Simulation summary

## Na₃I₂Cl (space group C2/c, monoclinic)
SevenNet-0 (machine-learned potential) results
aggregate shear-wave velocity V_S: 1.617 km s⁻¹
elastic Debye temperature θ_D: 171.2 K

## Cd₁₂S₁₀TeSe (space group P1, triclinic)
Stillinger-Weber (force field) results
aggregate shear-wave velocity V_S: 2.741 km s⁻¹
elastic Debye temperature θ_D: 306.2 K

## HfZrTi₂Ge₄Si₄ (space group C2, monoclinic)
PET-OMAD-S (machine-learned potential) results
aggregate shear-wave velocity V_S: 3.570 km s⁻¹
elastic Debye temperature θ_D: 468.9 K

## OsRu3GeSn3 (space group P1)
MACE-MPA-0 (machine-learned potential) results
aggregate shear-wave velocity V_S: 2.547 km s⁻¹
elastic Debye temperature θ_D: 331.2 K

## B6N3As2P (space group P31m)
MACE-MPA-0 (machine-learned potential) results
aggregate shear-wave velocity V_S: 4.639 km s⁻¹
elastic Debye temperature θ_D: 724.2 K

## HfGeSi₂N₄O₂ (space group P1, triclinic)
MACE-MPA-0 (machine-learned potential) results
aggregate shear-wave velocity V_S: 3.134 km s⁻¹
elastic Debye temperature θ_D: 430.2 K

## Sr4Se3S (space group Pm-3m)
PET-OMAD-S+D3(BJ) (machine-learned potential) results
aggregate shear-wave velocity V_S: 2.554 km s⁻¹
elastic Debye temperature θ_D: 278.5 K

## SrCaCd2 (space group Fm-3m)
MACE-MPA-0 (machine-learned potential) results
aggregate shear-wave velocity V_S: 1.858 km s⁻¹
elastic Debye temperature θ_D: 194.5 K

## Hf₄TiCrC₂N₄ (space group Amm2, orthorhombic)
PET-OMat-S (machine-learned potential) results
aggregate shear-wave velocity V_S: 3.763 km s⁻¹
elastic Debye temperature θ_D: 552.7 K

## Sc₂AlInN₄ (space group Pmmm, orthorhombic)
DFT (PBE) results
aggregate shear-wave velocity V_S: 5.070 km s⁻¹
elastic Debye temperature θ_D: 743.8 K

## Ce₃ZrO₈ (space group Pm-3m, cubic)
DFT (PBEsol) results
aggregate shear-wave velocity V_S: 3.453 km s⁻¹
elastic Debye temperature θ_D: 495.8 K

## Mg₂Zn₂SnSiO₈ (space group Imm2, orthorhombic)
rigid-ion Morse (force field) results
aggregate shear-wave velocity V_S: 3.217 km s⁻¹
elastic Debye temperature θ_D: 489.4 K

## PdRuIrNiSi₈ (space group P2/m, monoclinic)
PET-OMat-S (machine-learned potential) results
aggregate shear-wave velocity V_S: 2.279 km s⁻¹
elastic Debye temperature θ_D: 310.8 K

## TaNb₃N₄ (space group C2, monoclinic)
DFT (PBEsol) results
aggregate shear-wave velocity V_S: 5.038 km s⁻¹
elastic Debye temperature θ_D: 752.8 K

## Ga₄As₃P (space group P-43m, cubic)
GFN1-xTB (tight binding) results
aggregate shear-wave velocity V_S: 2.501 km s⁻¹
elastic Debye temperature θ_D: 289.6 K

## Mg₅Zn₃S₆SeTe (space group Cm, monoclinic)
SevenNet-l3i5+D3(BJ) (machine-learned potential) results
aggregate shear-wave velocity V_S: 2.281 km s⁻¹
elastic Debye temperature θ_D: 270.1 K

## Mg₂CdZnO₄ (space group Amm2, orthorhombic)
DFT (r2SCAN) results
aggregate shear-wave velocity V_S: 2.556 km s⁻¹
elastic Debye temperature θ_D: 361.5 K

## Al₂InGaP₄ (space group Pm, monoclinic)
PET-MAD-S 1.6 (machine-learned potential) results
aggregate shear-wave velocity V_S: 3.489 km s⁻¹
elastic Debye temperature θ_D: 414.3 K

## Mg₄SeSTe₂ (space group Pm, monoclinic)
PET-MAD-S 1.6 (machine-learned potential) results
aggregate shear-wave velocity V_S: 2.101 km s⁻¹
elastic Debye temperature θ_D: 229.5 K

## Si₃Ge₅ (space group P-43m, cubic)
DFT (r2SCAN) results
aggregate shear-wave velocity V_S: 3.800 km s⁻¹
elastic Debye temperature θ_D: 447.5 K

## AlIn₃N₄ (space group P-43m, cubic)
DFT (PBEsol) results
aggregate shear-wave velocity V_S: 3.198 km s⁻¹
elastic Debye temperature θ_D: 441.4 K

## Hf₄C₃N (space group Pm-3m, cubic)
DFT (r2SCAN) results
aggregate shear-wave velocity V_S: 3.987 km s⁻¹
elastic Debye temperature θ_D: 567.4 K

## Cs₂Y₂Hg₂Se₃S₃ (space group Cm, monoclinic)
MACE-MPA-0 (machine-learned potential) results
aggregate shear-wave velocity V_S: 1.546 km s⁻¹
elastic Debye temperature θ_D: 162.1 K

## CsRbPdCl₆ (space group F-43m, cubic)
DFT (PBEsol) results
aggregate shear-wave velocity V_S: 1.418 km s⁻¹
elastic Debye temperature θ_D: 154.8 K